Calculated properties

When ordered CuGa0.5Al0.5Se2 (space group Aem2) (+3.6% biaxial strain in the (001) plane, other dimensions held) is calculated with PET-OMat-S (machine-learned potential), the elastic strain energy is 21.39 meV atom⁻¹ and the average of the two in-plane principal stresses (tension taken as positive) is 3.883 GPa.